Simulation summary

| Formula | Space group | Case | Theory | Remark | Result |
|---|---|---|---|---|---|
| ZnO (zinc oxide) | - | H_{O}, charge state +1, free-carrier scattering neglected, defect concentration 1 × 10²⁰ cm⁻³ | r2SCAN + T-matrix and Boltzmann transport | this method missed its lab check on dopants that give free carriers; the defect's scattering is probably a little low; the longest shear waves are probably too slow; rough, as an atom is too loosely held to be harmonic | average phonon-defect scattering rate at 0.5 THz due to force-constant changes only 0.15 ns⁻¹; average phonon-defect scattering rate at 1 THz due to force-constant changes only 120 ns⁻¹ |
| 3C-SiC | F-43m | Ba on Si's site, charge +2, 4 unpaired electrons, no free-carrier scattering, 1e20 defects/cm³ | HSE06 (partly with r2SCAN force constants) + T-matrix and Boltzmann transport | the same calculation in r2SCAN missed its lab check on dopants that give free carriers; the defect's scattering is probably a little low; leaves out scattering by the defect's spin or reorientation | average phonon-defect scattering rate at 2 THz due to force-constant changes only 0.79 ns⁻¹; average phonon-defect scattering rate at 3 THz due to force-constant changes only 5.3 ns⁻¹; average phonon-defect scattering rate at 4 THz due to force-constant changes only 29 ns⁻¹; average phonon-defect scattering rate at 6 THz due to force-constant changes only 350 ns⁻¹; average phonon-defect scattering rate at 8 THz due to force-constant changes only 150 ns⁻¹; average phonon-defect scattering rate at 12 THz due to force-constant changes only 84 ns⁻¹ |
| AlN (aluminum nitride) | - | Li_{Al}, neutral defect with 2 unpaired electrons, concentration 1 × 10²⁰ cm⁻³ | PBEsol (partly with r2SCAN force constants) + T-matrix and Boltzmann transport | the same calculation in r2SCAN missed its lab check; leaves out scattering by the defect's spin or reorientation; the change in the bonds probably reaches beyond the atoms calculated; rough, as its electronic state depends on the k-points; sensitive to a small gap between the defect's levels | average phonon-defect scattering rate at 2 THz due to force-constant changes only 1.9 ns⁻¹; average phonon-defect scattering rate at 3 THz due to force-constant changes only 11 ns⁻¹; average phonon-defect scattering rate at 4 THz due to force-constant changes only 83 ns⁻¹; average phonon-defect scattering rate at 6 THz due to force-constant changes only 190 ns⁻¹; average phonon-defect scattering rate at 8 THz due to force-constant changes only 170 ns⁻¹; average phonon-defect scattering rate at 12 THz due to force-constant changes only 160 ns⁻¹ |
| MgO (magnesium oxide) | - | C_{i}, neutral defect with 2 unpaired electrons, concentration 1 × 10²⁰ cm⁻³ | HSE06 (partly with r2SCAN force constants) + T-matrix and Boltzmann transport | the same calculation in r2SCAN missed its lab check; leaves out scattering by the defect's spin or reorientation | average phonon-defect scattering rate at 2 THz due to force-constant changes only 6.3 ns⁻¹; average phonon-defect scattering rate at 3 THz due to force-constant changes only 41 ns⁻¹; average phonon-defect scattering rate at 4 THz due to force-constant changes only 140 ns⁻¹; average phonon-defect scattering rate at 6 THz due to force-constant changes only 190 ns⁻¹; average phonon-defect scattering rate at 8 THz due to force-constant changes only 220 ns⁻¹; average phonon-defect scattering rate at 12 THz due to force-constant changes only 220 ns⁻¹ |
| diamond (carbon) | - | Sb_{C}, charge state +1, free-carrier scattering neglected, defect concentration 1 × 10²⁰ cm⁻³ | r2SCAN + T-matrix and Boltzmann transport | this method missed its lab check on dopants that give free carriers | average phonon-defect scattering rate at 4 THz due to force-constant changes only 0.19 ns⁻¹; average phonon-defect scattering rate at 6 THz due to force-constant changes only 1.0 ns⁻¹; average phonon-defect scattering rate at 8 THz due to force-constant changes only 3.7 ns⁻¹; average phonon-defect scattering rate at 12 THz due to force-constant changes only 30 ns⁻¹; average phonon-defect scattering rate at 16 THz due to force-constant changes only 160 ns⁻¹; average phonon-defect scattering rate at 24 THz due to force-constant changes only 97 ns⁻¹ |
| α-Al2O3 | R-3c | P on O's site, neutral, 1 unpaired electron, 1e20 defects/cm³ | r2SCAN + T-matrix and Boltzmann transport | this method missed its lab check; leaves out scattering by the defect's spin or reorientation | average phonon-defect scattering rate at 2 THz due to force-constant changes only 1.2 ns⁻¹; average phonon-defect scattering rate at 3 THz due to force-constant changes only 7.3 ns⁻¹; average phonon-defect scattering rate at 4 THz due to force-constant changes only 33 ns⁻¹; average phonon-defect scattering rate at 6 THz due to force-constant changes only 210 ns⁻¹; average phonon-defect scattering rate at 8 THz due to force-constant changes only 180 ns⁻¹; average phonon-defect scattering rate at 12 THz due to force-constant changes only 190 ns⁻¹ |
| Si (silicon) | - | N_{Si}, defect charge -1, N in a relaxed off-site position, scattering by free carriers excluded, 1e20 defects per cm³ | HSE06 (partly with r2SCAN force constants) + T-matrix and Boltzmann transport | the same calculation in r2SCAN missed its lab check on dopants that give free carriers; from a small supercell, whose images affect the defect strongly | average phonon-defect scattering rate at 1 THz due to force-constant changes only 0.41 ns⁻¹; average phonon-defect scattering rate at 1.5 THz due to force-constant changes only 2.9 ns⁻¹; average phonon-defect scattering rate at 2 THz due to force-constant changes only 16 ns⁻¹; average phonon-defect scattering rate at 3 THz due to force-constant changes only 230 ns⁻¹; average phonon-defect scattering rate at 4 THz due to force-constant changes only 88 ns⁻¹; average phonon-defect scattering rate at 6 THz due to force-constant changes only 130 ns⁻¹ |
| monoclinic gallium oxide | - | Sb_{Ga}, Ga(oct) site, charge state 0, [defect] = 1 × 10²⁰ cm⁻³ | HSE06 (partly with r2SCAN force constants) + T-matrix and Boltzmann transport | the same calculation in r2SCAN missed its lab check; the longest shear waves are probably too slow | average phonon-defect scattering rate at 1 THz due to force-constant changes only 0.41 ns⁻¹ |